DFT results

Formula & Space group & Method & Formation energy [eV per atom] \\
\hline
tetragonal HfTlAlAs$_2$ & P$\bar{4}$m2, no. 115 & DFT (PBEsol) & -0.16 \\
PtWSe4 & P2/m & rev-vdW-DF2 & -0.20 \\